formula; symmetry; system; theory; mean atomic volume [Å³ per atom]
Pd2NiIn; P4/mmm; -; MS1; 14.8
VW2; P21/m; -; PET-OMat-S (machine-learned potential); 15.3
MnFeCo2Pt4; Pmm2; -; SevenNet-0 (machine-learned potential); 13.8
Sc2C; P-3m1; -; rVV10; 18.0
AuSbAs; P213; P = 2 GPa; GGA-PBEsol; 21.8
Ga3AlNAs3; P3m1; -; r²SCAN; 19.9
TiAl7; Fm-3m; +1% biaxial strain in the (001) plane; HSE; 16.1
Cu2Ga2SeTe3; P1; -; PET-MAD-S 1.6 (machine-learned potential); 26.0